Calculated properties

NbCu3 (P63/mmc) was studied in r2SCAN+SOC, where its atomic volume equals 13 Å³ per atom. Al2SSe2 (Imm2, No. 44) was studied in HSE06+D3(BJ), where its calculated direct band gap equals 3.214 eV. Within MS1, Fe3ZnY2 (R-3m, No. 166) (remark: doubtful) is found to have an atomic volume of 17 Å³ per atom. GeInSbSe (P3m1, No. 156) (lattice parameters set to GeGaSbSe values) was studied in rVV10, where its minimum optical phonon frequency ω_min at the Γ point (imaginary modes negative) equals 39.59 cm⁻¹. Within GGA-PBEsol, VGe2 (I4/mmm) (+5.4% shear strain between [001] and [110]) is found to have a near-Fermi-level density of states (DOS, window half-width ≈ 0.2 eV) of 0.434 states/eV per atom, a mean Fermi speed of 4.721 10⁵ m/s, an elastic strain energy of 20.20 meV atom⁻¹ and a shear stress of 8.320 GPa. Al3PdSr3Ge2 (P-62m, No. 189) was studied in r2SCAN+SOC (remark: doubtful), where its near-Fermi-level density of states (DOS, window half-width ≈ 0.2 eV) equals 0.416 states/eV per atom. AgRb5O2Te (P4/mmm, No. 123) was studied in GAM, where its C44 equals 0.38 GPa, its max. Γ phonon freq. (computed cell) equals 457.4 cm⁻¹, its Poisson's ratio (Voigt–Reuss–Hill average) equals 0.406, its polycrystalline longitudinal sound velocity equals 2.587 km/s, its aggregate shear-wave velocity VS equals 1.031 km/s and its θD from elastic constants equals 104.9 K. Within r2SCAN+rVV10, Ni2AgAu3 (P4/mmm, No. 123) is found to have a total magnetic moment per atom of 0.1 μB/atom. MgZn6Se6Te (R3m) was studied in r²SCAN, where its density equals 5.019 g cm⁻³, its average nearest-neighbor distance equals 2.477 angstrom, its lattice parameter a equals 4.071 angstrom, its c-axis lattice parameter equals 70.40 angstrom and its average distance from the Zn site to its 4 nearest neighbors equals 2.480 angstrom. Al4NAs3 (Amm2) (+2% biaxial strain in the (010) plane) was studied in r²SCAN, where its elastic strain energy equals 7.832 meV atom⁻¹ and its mean biaxial stress (tension positive) equals 3.217 GPa. SnPt2TiSr (I-4m2, No. 119) was studied in HSE06, where its compression modulus equals 111 GPa. TaSnVS6 (P3m1, No. 156) was studied in r2SCAN+rVV10, where its total magnetic moment per atom equals 0.1 μB/atom. chalcopyrite TlCuSe2 was studied in PET-OMat-S (machine-learned potential), where its minimum optical phonon frequency ω_min at the Γ point (imaginary modes negative) equals 44.62 cm⁻¹. Within LAK, Nb4CSb2P (P-3m1, No. 164) is found to have an atomic volume of 18 Å³ per atom. Within SevenNet-0 (machine-learned potential), GaNb (Cmcm, No. 63) (-1.5% biaxial strain parallel to (010), zero out-of-plane strain) (remark: without LO-TO splitting) is found to have a maximum zone-center phonon frequency (no LO-TO splitting) of 292 cm⁻¹. Within r2SCAN+rVV10, NbO2 (P63/mmc, No. 194) is found to have a near-Fermi-level density of states (DOS, window half-width ≈ 0.4 eV) of 0.658 states/eV per atom. Within DD-r2SCANH, H3F2 (P1, No. 1) is found to have a calculated band gap Eg of 15.1 eV. Within r²SCAN, α-Ta2C (P-3m1, No. 164) is found to have a near-Fermi-level density of states (DOS, window half-width ≈ 0.2 eV) of 0.224 states/eV per atom and a mean Fermi speed of 5.017 10⁵ m/s. In2CuCl4 (C2/m, No. 12) was studied in r²SCAN, where its near-Fermi-level density of states (DOS, window half-width ≈ 0.2 eV) equals 0.397 states/eV per atom. Within r²SCAN, Pb4CdMgS2Se4 (Cm, No. 8) (remark: doubtful) is found to have a hole effective mass (harmonic mean over directions) of 0.422 m_0. CdRhNiTl (F-43m) was studied in MACE-MPA-0 (machine-learned potential), where its ΔHf equals 0.1 eV per atom. AlGa2In2Sb5 (Imm2, No. 44) was studied in GGA-PBEsol (remark: doubtful: the gap is so narrow that the bands may be crossed or inverted), where its calculated band gap Eg equals 0.0 eV. Mg2STe (P3m1, No. 156) (ε_biax = +0.75% in the (0001) plane) was studied in HSE06, where its calculated band gap Eg equals 2.4 eV. Within AM05, V2W3CN4 (P3m1) is found to have a near-Fermi-level density of states (DOS, window half-width ≈ 0.2 eV) of 0.400 states/eV per atom.